DFT results

Task: estimate the r2SCAN result for orthorhombic NaPrPb (Pnma) (remark: 4f levels left out).
Answer: computed band gap 0.00 eV